DFT results

Br on O's site in monoclinic HfO2 [P21/c] (charge 0, spin 1/2, on the O site with 3 Hf at a mean 2.08 Å, about C1 symmetry, nucleus: Hf with 7 O at 2.04 to 2.28 Å, 3.05 Å from the atom with the most spin) was studied in r²SCAN on HSE06 geometries (remark: hardly checked against measurements for such a metal; the orbital term is left out, and may be large; the isotropic part lacks core polarization), where its isotropic ¹⁷⁷Hf hyperfine coupling a equals -27.1 MHz and its axial ¹⁷⁷Hf hyperfine coupling b (A∥ = a + 2b) equals 5.62 MHz.